Q: What does r²SCAN+rVV10 give for InBiSSe2 in P3m1?
A: The hole conductivity effective mass (directional harmonic mean) is 0.542 mₑ.